Simulation summary

Calculations on trigonal AlBNP (112̄0) (No. 156) (9.5 Å thick film) with HSE06@PBE yield a computed bandgap of 2.4 eV. Calculations on a palladium substitutional on cobalt in rhombohedral CoNiGe₂Si₂ (No. 160) (site fraction 1/4) with DFT (PBEsol) (remark: doubtful) yield a ΔE_sub of 0.7 eV. Calculations on a germanium substitutional on aluminum (site 2 of 2) in monoclinic In₄Al₂N₅P (No. 8) (site fraction 1/4) with DFT (PBEsol) yield a N(E) within ~0.4 eV of E_F of 0.098 states/eV per atom. Calculations on trigonal MgZnSe₂ (112̄0) (No. 156) (4.1 Å thick film) with DFT (LDA) (remark: doubtful: it includes the strain energy of another functional's geometry) yield a γ_surf of 0.4 J/m^2.